DFT results

compound  symmetry  system  functional  result
D019 Rh3Mo  P6_3/mmc  -  PET-OMat-S (machine-learned potential)  formation energy from the elements -0.3 eV/atom
HfZrTi2O8  P2  -  DFT-PBE  volume 13 Å³ per atom
orthorhombic BiAuH4  Cmmm  external pressure of 4.5 GPa  LDA (VWN)  electronic density of states near the Fermi level (within about 0.2 eV) 0.208 states/eV per atom
trigonal Ga3InSe3S  P3m1  -  HSE06@PBE  calculated minimum direct band gap 1.506 eV